Computed values

compound, symmetry, theory, result, measured
Fr2NaScF6, Fm-3m, r2SCAN meta-GGA, Pugh ratio (K/G) 2.21; longitudinal wave velocity 3.28 km/s; transverse elastic wave velocity vt 1.74 km/s; mean acoustic wave velocity 1.95 km/s; T_Debye 221 K; minimum lattice thermal conductivity 0.55 W/mK, -
Ba2GeO4, P21/c, r2SCAN shifted to the HSE06 gap, refractive index at 589 nm at 15° to the c axis 1.84; RI at 589 nm (vibration direction 43° from a) 1.85; index of refraction for b-polarized light (589 nm) 1.88, "Ba2GeO4 (orthorhombic, Pnma): refractive index = 1.87 (at 589 nm, greatest principal value)"
MgAg6Zn, P-6m2, r2SCAN meta-GGA, minimum Ag–Ag interatomic distance 2.85 Å; shortest Ag–Zn distance 2.86 Å; shortest Mg–Ag distance 2.88 Å, -
Ca2IrSi2, P4/mbm, r2SCAN meta-GGA, wavelength of the dip in R(λ) 640 nm; reflectance at the dip minimum 38 %, -
C11H8O4, P-1, r2SCAN+rVV10, electron density-of-states effective mass 4.6 m_e; NC (300 K) 2.5e+20 per cm³; splitting between the lowest and second-lowest conduction bands 0.02 eV; mh* 6.3 m_e; hole density-of-states effective mass 6.9 m_e; valence-band effective DOS at 300 K 4.5e+20 per cm³, -
NbPSe, Immm, r2SCAN meta-GGA, 4d-projected local density of states at the Fermi level per eV per niobium atom 0.61; 3p-projected local density of states at the Fermi level per eV per phosphorus atom 0.13; 4p-projected local density of states at the Fermi level per eV per selenium atom 0.18, -
silicon diarsenide, Pnma, r2SCAN+rVV10, silicon 3p occupation number per atom 2.4; arsenic 4s occupation number per atom 1.7; DOS-weighted average of E − E_VBM over occupied As 4s states -10.38 eV; arsenic 4p occupation number per atom 3.4; DOS-weighted average of E − E_VBM over occupied As 4p states -3.23 eV, -
Pt6Cu5Sn, Cmmm, r2SCAN meta-GGA, principal EFG component Vzz at the Sn site -7.31 ×10²¹ V/m²; Sn-site field-gradient asymmetry parameter 0.08, -
Al2GeTe, I-42d, r2SCAN+rVV10, shortest Al–Ge distance 2.44 Å; shortest Al–Te distance 2.74 Å, -
Y2Pt4AlSn3, P-4m2, r2SCAN meta-GGA, reflectivity (450 nm) 40 %; reflectivity (550 nm) 38 %; reflectivity (633 nm) 48 %; reflectivity (650 nm) 50 %, -
La2AgAu3In4, P-4m2, r2SCAN meta-GGA, plasma energy ħω_p 4.67 eV; RMS Fermi velocity 6.07 ×10⁵ m/s; figure of merit ρ0λ 14.8 ×10⁻¹⁶ Ω m²; minimum plasma energy ħω_p 4.15 eV; ħω_p (max) 4.91 eV; ρ0λ along the best axis 13.1 ×10⁻¹⁶ Ω m², -
Ca8Ir2Ag, Cm, r2SCAN meta-GGA, maximum ρλ over the transport axes 45.3 ×10⁻¹⁶ Ω m², -